{"compound": "intermetallic Ag2Au6Al", "space_group": "Immm", "method": "HSE06", "remark": "doubtful: the cell and its end members may not have kept one structure", "mixing energy relative to Ag8Al and Au8Al in the I4/mmm structure [meV/atom]": -37.55}